- Y₂O₃(s) in Ia-3, etch reaction 1/2 Y2O3(s) + 3 HCl(g) + 2 pyridine(g) → YCl3(py)2(g) + 1.5 H2O(g) (py = pyridine): rev-vdW-DF2//r2SCAN+rVV10 (remark: only r2SCAN+rVV10 has a lab check's verdict) overall reaction energy per removed atom -1.55 eV
- uncovered Cu(110) substrate, one impact of a neutral 25 eV Ar atom, θ = 0° from the surface normal, impact parameter b = 1.25 Å (Cu, top layer) and 1.01 Å (Cu, depth 1.1 Å), T_slab = 0 K, depth = 0 at the topmost host atom, negative above: r2SCAN molecular dynamics (remark: one trajectory, not a mean) net potential-energy increase ΔE_p after 1.2 fs -0.03 eV, net potential-energy increase ΔE_p after 7.1 fs -0.03 eV, net potential-energy increase ΔE_p after 13 fs 0.09 eV, net potential-energy increase ΔE_p after 19 fs 0.80 eV, net potential-energy increase ΔE_p after 25.1 fs 4.39 eV, net potential-energy increase ΔE_p after 32.3 fs 9.10 eV
- supported Cu_6 cluster on bare InP(110), minimum-energy configuration found, non-reacted with the surface: DFT-PBEsol (remark: the same calculation in r2SCAN+rVV10 missed its lab check; an atom lies within the surface; may include a change of the surface itself; includes the cost of raising sunken adatoms to the surface; the intact adatom is only metastable; rests on an intact structure that is metastable against reacting with the surface; the flat form isn't level) energy gain per atom on clustering of isolated adatoms (positive if clustering is favourable) 0.55 eV
- Si(100)-(2×1), with one F on each dimer atom, C atom (in C2H5; bonded to 2 H and C, and to Si of the surface) of reacted AlEt3 (split into C4H10AlF (with F from the slab, on F) and C2H5 (on Si)), coverage 0.85 per nm²: r2SCAN on r2SCAN+rVV10 geometries (remark: other products may be lower) ground-state Bader charge of C -0.71 e, atoms-in-molecules (AIM) charge on C with the core vacancy present and its charge counted -1.37 e, core-hole-induced increase in the adsorbate's Bader electron count (overestimates CT) 0.30
- CO₂ on the 2×1 Ge(100) surface, each dimer half OH- and half H-terminated, with the OH ends all on one side of the row, molecularly adsorbed at 0.78 per nm²: r2SCAN+rVV10 (remark: not checked against measurements) energy of adsorption, negative when adsorption is favorable -0.33 eV
- the gas-phase dissociative ionization e⁻ + PH2(NiPr2) → PH(NiPr2) + H⁺ + 2 e⁻: r2SCAN-D4//ωB97X-D3(BJ) (remark: not checked against measurements) thermochemical reaction threshold ΔE(0 K) 16.52 eV
- reaction of SiF₃-SiF₃ with H2O in water breaking the Si-Si bond (Si cluster model), +3 explicit H2O, pure H2O, associative: ωB97M-V/SMD//B3LYP-D4 (remark: this method missed its lab check) G_rel of the reactant complex (RC) at 25 °C, with the infinitely separated reactants set to zero -12.5 kJ mol⁻¹, Gibbs energy of the first transition state relative to the separated reactants (2 Si-O bonds form, 25 °C) -8.4 kJ/mol, free-energy difference at 25 °C (first intermediate, an adduct, minus separated reactants) -33.2 kJ mol⁻¹, ΔG(separated reactants → TS2) for Si–O bond cleavage with transfer of hydrogen at 25 °C -13.6 kJ mol⁻¹, Gibbs free energy change from the separated reactants to the second intermediate, an adduct, at 25 °C -27.7 kJ mol⁻¹, Gibbs free energy of the Si–Si-cleavage TS3 relative to the free reactants at 25 °C 16.5 kJ mol⁻¹
- reaction CoCp(CO)2* → Co(CO)2* + (Cp)* on Co/Si-terminated CoSi(100) precovered with 5.1 CH3 per nm², simulation cell of 1.56 nm² in the surface plane: harmonic transition-state theory on RPBE//rev-vdW-DF2 (remark: DFT didn't follow the whole path; may be too fast, as any rise to the separated fragments isn't counted; the reactant is unbound in this method, so this means little) 200 °C forward rate constant, log10(k/s⁻¹) 1.5, 300 °C forward rate constant, log10(k/s⁻¹) 3.6, 400 °C forward rate constant, log10(k/s⁻¹) 5.1
- InGaZnO₄:Si (R3m) at a doping concentration of 4.9×10²⁰ cm⁻³ (4% of Zn replaced), ordered uncharged dopants of point symmetry m, crystal with separate gallium and zinc layers, r2SCAN-optimized lattice of the undoped material, spin-orbit effects ignored: LAK on r2SCAN geometries (remark: not checked against measurements) number of conduction-band electrons per donor 2
- amorphous indium gallium zinc oxide (In:Ga:Zn = 1:3:6 in atomic ratio) with interstitial oxygen: HISS (remark: a learned potential made the glass; not checked against measurements; it may sooner change its charge at some sites; a lower hop is often missed) standard deviation over sites of the lowest single-hop barrier (charge -2, the spare oxide ion moves on) 0.40 eV
- the reaction NbF5* → NbF4* + F* on Si-terminated NbSi2(10-12) precovered with 6.5 CH3 per nm², 1.53 nm² cell: RPBE//rev-vdW-DF2 (remark: the surface itself rearranges; the layer rearranges into a higher form than its reference, and a lower one may exist; may include a further rebuilding of the surface; only an estimate, as no saddle converged) E_TS − E(gas-phase reactant) 2.45 eV
- bare (110)-oriented Mo, band of the B-F stretch of F bonded to B and Mo (one mode per cell) at the reacting site before the step F* + BF2* → BF3 (earlier: BF3 dissociates at its bond to F), lateral cell size 1.1 nm²: DFT-PBEsol mean bond length ⟨r⟩ of the stretching bonds 1.396 angstrom
- diffusion of the Si self-interstitial along the (211) twin boundary in C11b MoSi2: DFT-PBEsol (remark: not checked against measurements) migration barrier in the easiest direction minus the bulk's, plus the segregation energy -2.90 eV
- InSb (F-43m) with Te on 3.12% of the Sb sites (4.5×10²⁰ cm⁻³), periodic array of neutral dopants, at the undoped r2SCAN+rVV10 lattice, no spin-orbit coupling: TASK on r2SCAN geometries (remark: not checked against measurements) band velocity renormalization v/v_undoped at the Fermi surface (corrected for Brillouin-zone folding) 0.98, unfolded-band spectral weight at k_F 97 %, Te band character at E_F 2.8 %, replaced-atom character of the undoped band at the Fermi surface 1.6 %
- F-43m phase of AlAs with Be-for-Al substitution at 6.25% of the Al positions (doping level 1.4×10²¹ cm⁻³), non-SOC calculation, ordered array of neutral impurities, host at its undoped r2SCAN lattice constants: TASK on r2SCAN geometries (remark: the same calculation in HSE06 missed its lab check) free-hole optical mass m_opt 0.568 m_e, plasma energy E_p without background dielectric screening 1.82 eV
- interstitial O near the Al₂O₃/As-terminated In₀.₅Ga₀.₅As(001) interface, 5.2 Å into the amorphous Al2O3 from interface 2, the lower As-terminated (001) face of In0.5Ga0.5As against Al2O3, bonded to 3 Al at charge -2: DFT-r2SCAN (remark: one site in one model; shallow levels aren't counted) stable charge state q for E_F anywhere in the In₀.₅Ga₀.₅As band gap -2 e